Simulation summary

We ran hybrid DFT (HSE06) on Ru at the B position in cubic BN (boron nitride) (F-43m, no. 216) and found that its nearest-neighbor Ru-N distance (charge state -2) is 1.91 Å and its Ru off-site displacement, q = -2 is 0.01 Å.
When Ru at the Ga position in monoclinic ordered Ga<sub>0.125</sub>Al<sub>0.875</sub>N (Cm, no. 8) (ordered phase of the alloy) is calculated with hybrid DFT (HSE06), the nearest-neighbor Ru-N distance (charge state +2) is 1.87 Å, the Ru off-site displacement, q = +2 is 0.12 Å, the nearest-neighbor Ru-N distance (charge state +1) is 1.93 Å, the Ru off-site displacement, q = +1 is 0.14 Å, the nearest-neighbor Ru-N distance (charge state 0) is 2.01 Å and the Ru off-site displacement, q = 0 is 0.21 Å.